DFT results

methylated amorphous SiO$_{2}$ with 2.8 Si-CH$_{3}$/nm² and 1.4 OH/nm² (model of SiOCH), reaction O-H* + MoCl5 → O-MoCl4* + HCl at a full inhibitor layer of bis(dimethylamino)dimethylsilane (bound by SiMe2(NMe2)2 + H* → SiC4H12N* + C2H7N; 0.7 per nm²), supercell area of 1.45 nm²
functional: rev-vdW-DF2//r2SCAN+rVV10
remark: not checked against measurements; one patch of a glass that a learned potential made; the slab may have a lower form
reaction energy to the adsorbed products, relative to the separated reactants: 0.67 eV
reaction energy from the separated reactants to the separated products: 0.93 eV

the reaction SiHCl3* → SiHCl2* + Cl* on Rh(211)
functional: r2SCAN+rVV10//rev-vdW-DF2
remark: not checked against measurements; the slab's lower magnetic state isn't used
ΔE$_{rxn}$ (species adsorbed separately): -2.15 eV

Ru(C$_{2}$H$_{5}$)(CO)* → Ru(C$_{2}$H$_{5}$)* + CO* on Ru(0001)
functional: rev-vdW-DF2
remark: this method puts whole depositions too far uphill
ΔE$_{rxn}$ (species adsorbed separately): -0.07 eV

reaction MoCp(CO)* → Mo(CO)* + (Cp)* on Mo(110)
functional: RPBE//rev-vdW-DF2
remark: this method puts whole depositions too far uphill; close to its periodic image, so may depend on the cell's size
ΔE$_{rxn}$ (species adsorbed separately): 0.15 eV

elementary step C$_{2}$H$_{2}$_ad → 2 CH_ad on Ir(111) with a Zn precoverage of 15.5 × 10¹⁴ atoms/cm², A = 1.03 nm²
functional: r2SCAN+rVV10//rev-vdW-DF2
remark: not checked against measurements
ΔE$_{rxn}$ (species adsorbed separately): 1.92 eV

CHCCHCHC* → CCHCHC* + CH* on W(110)
functional: r2SCAN+rVV10//rev-vdW-DF2
remark: not checked against measurements
ΔE$_{rxn}$ (species adsorbed separately): -0.53 eV

otherwise clean Si(001)-2×1, reaction SnH2* → Sn* + H2(g) (elimination from an adsorbed fragment; the group's H leaves with one of its own H atoms) bridging neighbouring atoms of two dimers in one row (Si and Si), 2.36 nm² cell
functional: r2SCAN+rVV10
remark: not checked against measurements; a state with two lone dangling bonds may have a lower, spin-polarized form
reaction energy ΔE$_{r}$ to the isolated products: 0.36 eV
reaction energy to the adsorbed products, before desorption: 0.29 eV
energy needed to release the adsorbed product into the gas phase: 0.07 eV

H transfer from adsorbed CH$_{3}$CH$_{2}$CH$_{2}$CH$_{2}$ to the Ni/Si-terminated NiSi(010) surface (unit cell with b < a < c) to give CH$_{3}$CH$_{2}$CH$_{2}$CH* and H*
functional: RPBE//rev-vdW-DF2
remark: not checked against measurements
ΔE$_{rxn}$ (species adsorbed separately): 0.01 eV